Computed values

La$_3$Mg$_7$Sn$_4$ (space group C2/m, monoclinic) was studied in r2SCAN, where its density of states at the Fermi level with spin-orbit coupling equals 0.29 per eV per atom.
GaSbTe$_2$ (space group R-3m, rhombohedral) was studied in r²SCAN+rVV10, where its density of states at the Fermi level with spin-orbit coupling equals 0.04 per eV per atom.
Sc$_4$SnBiN$_2$ (space group P-6m2, hexagonal) was studied in r2SCAN, where its density of states at the Fermi level with spin-orbit coupling equals 0.51 per eV per atom.
Within r2SCAN, Ca2CeTaN4 (space group P2/m) is found to have a density of states at the Fermi level with spin-orbit coupling of 0.37 per eV per atom.
Within r2SCAN, Sr5Bi3O12 (space group P-1) is found to have a density of states at the Fermi level with spin-orbit coupling of 0.14 per eV per atom.
Within r2SCAN, Hf$_4$CS$_5$ (space group C2/m, monoclinic) is found to have a density of states at the Fermi level with spin-orbit coupling of 0.30 per eV per atom and an E$_{coh}$ (SOC) of 6.27 eV atom⁻¹.
Within r2SCAN, Ni6SnS2 (space group I4mm) is found to have a density of states at the Fermi level with spin-orbit coupling of 0.56 per eV per atom.
Within r2SCAN, Ca$_2$Pt$_4$GeAs$_3$ (space group P-4m2, tetragonal) is found to have a density of states at the Fermi level with spin-orbit coupling of 0.56 per eV per atom.
La$_4$Pt$_3$Au$_5$ (space group Pm, monoclinic) was studied in r2SCAN, where its density of states at the Fermi level with spin-orbit coupling equals 0.44 per eV per atom.
HfZr$_2$NbN (space group P4/mmm, tetragonal) was studied in r2SCAN, where its density of states at the Fermi level with spin-orbit coupling equals 0.57 per eV per atom and its E$_{coh}$ (SOC) equals 6.43 eV atom⁻¹.
Within r2SCAN, Cs$_2$SrIrO$_6$ (space group Fm-3m, cubic) is found to have a density of states at the Fermi level with spin-orbit coupling of 0.53 per eV per atom.
Within r2SCAN, TaV3Ga2 (space group C2/m) is found to have a density of states at the Fermi level with spin-orbit coupling of 0.50 per eV per atom.